| formula | space group | functional | remark | result |
|---|---|---|---|---|
| hexagonal Sc6NiSn2 | P-62m | r²SCAN | - | G-modulus 42.6 GPa; Young's modulus (Y) 108 GPa; Poisson ratio 0.27; ρ_calc 4.74 g/cm3; B 76.2 GPa; universal anisotropy index (5G_V/GR + KV/KR − 6) 0.66 |
| triclinic K3V5S10 | P1 | r²SCAN | - | nearest-neighbour bond length d(V–S) 2.31 angstrom; nearest-neighbour bond length d(K–S) 3.04 angstrom |
| orthorhombic K4HCl3 | Cmmm | r²SCAN+rVV10 | - | K 3p electron count per atom (filled states) 6.0; occupied K 3p band center relative to the valence band maximum -12.80 eV; H 1s electron count per atom (filled states) 1.6; occupied H 1s band center relative to the valence band maximum -0.16 eV; Cl 3p electron count per atom (filled states) 5.8; occupied Cl 3p band center relative to the valence band maximum -2.47 eV |
| hexagonal Nb3Te4 | P6_3/m | r²SCAN+rVV10 | metallic, and in good metals electrons carry most of the heat | electronic thermal conductivity at 300 K from the Wiedemann–Franz law (r2SCAN) 1.6 W/m·K; B/G ratio 1.61; longitudinal elastic wave velocity (vl) 4.10 km/s; shear-wave speed cs 2.39 km/s; average sound speed v_avg 2.65 km/s; Debye temperature (ΘD) 266 K; κL,min 0.56 W/m·K |
| trigonal Hf3ZrBi2As2 | P3m1 | r²SCAN | - | nearest-neighbour bond length d(Hf–As) 2.65 angstrom; nearest-neighbour bond length d(Zr–As) 2.68 angstrom; nearest-neighbour bond length d(Hf–Bi) 3.00 angstrom |
| tetragonal YbIrIn5 | P4/mmm | r²SCAN | - | calculated Eg^SOC 0.00 eV |
| Cs2PdSb2 | Cmcm | r²SCAN+rVV10 | - | G-modulus 8.7 GPa; Young's modulus (Y) 22.7 GPa; Poisson ratio 0.30; ρ_calc 5.32 g/cm3; B 18.5 GPa; universal anisotropy index (5G_V/GR + KV/KR − 6) 0.69 |
| monoclinic Rb3Ca2US6 | C2/m | HSE06 | - | calculated direct band gap 3.02 eV |
| orthorhombic CaCuSn | Imm2 | r²SCAN | - | ρλ along the worst axis 43.9 ×10⁻¹⁶ Ω m² |
| tetragonal YFeBC | P4/nmm | r²SCAN | - | ρ_calc 5.55 g/cm3 |
| Sm(SeO3)Cl | Pnma | r²SCAN | - | elastic modulus c44 15.5 GPa; elastic modulus c55 34.4 GPa; elastic modulus c66 4.3 GPa |
| IrCuGa | P-6m2 | r²SCAN | - | mean net atomic charge of Ir from Bader analysis -0.73 e; mean net atomic charge of Cu from Bader analysis 0.12 e; mean net atomic charge of Ga from Bader analysis 0.60 e |